Computed values

RPBE run on CoCuGaAs (Pmn21, #31), (010)-oriented surface, t_film = 5.8 Å (remark: doubtful: it includes the strain energy of another functional's geometry) finished: surface energy γ = 1.46 J m-2
DFT (PBEsol) run on Mo3TlSe3 (P63/m), (0001) surface, 11.2 Å film finished: surface energy γ = 1.02 J m-2
DFT (PBE) run on CaSb2 (calcium diantimonide) (Cmcm, #63), (100)-oriented surface, t_film = 6.8 Å (remark: doubtful: it includes the strain energy of another functional's geometry) finished: surface energy γ = 0.65 J m-2
DFT (PBE) run on VWN2 (Imm2, #44), (100)-oriented surface, t_film = 8.5 Å finished: surface energy γ = 2.51 J m-2
revPBE run on Te11Se (C2), (001) surface, 5.9 Å film (remark: doubtful: it includes the strain energy of another functional's geometry) finished: surface energy γ = 0.13 J m-2
DFT (PBE) run on Hf3WO8 (Cmmm, #65), (100)-oriented surface, t_film = 3.4 Å finished: surface energy γ = 1.66 J m-2
PET-OMat-S (machine-learned potential) run on arsenopyrite-type cobalt diantimonide, (001)-oriented surface, t_film = 5.8 Å finished: surface energy γ = 0.66 J m-2
DFT (PBE) run on HfMoP2 (Imm2, #44), (010)-oriented surface, t_film = 5.1 Å finished: surface energy γ = 2.29 J m-2
r2SCAN meta-GGA run on NiCu5 (C2/m, #12), (100)-oriented surface, t_film = 6.1 Å finished: surface energy γ = 1.65 J m-2
SevenNet-0 (machine-learned potential) run on In2PSb (R3m), (11-20) surface, 8.7 Å film finished: surface energy γ = 0.32 J m-2
DFT (PBEsol) run on SiGe2N4 (P21/m), (010) surface, 7.6 Å film finished: surface energy γ = 2.37 J m-2
SevenNet-0 (machine-learned potential) run on PdNiSi (P3m1, #156), (11-20)-oriented surface, t_film = 4.0 Å finished: surface energy γ = 1.18 J m-2
DFT (PBE) run on orthorhombic iron(II) disulfide, (010)-oriented surface, t_film = 10.8 Å (remark: doubtful) finished: surface energy γ = 1.19 J m-2
MACE-MPA-0 (machine-learned potential) run on Ga2PSb (Pmn21), (100) surface, 8.3 Å film finished: surface energy γ = 0.38 J m-2
DFT-LDA run on TaMoC2 (P-6m2, #187), (11-20)-oriented surface, t_film = 4.4 Å finished: surface energy γ = 3.54 J m-2
MACE-MPA-0 (machine-learned potential) run on BaFe2S3 (Cmcm), (110) surface, 6.6 Å film finished: surface energy γ = 0.31 J m-2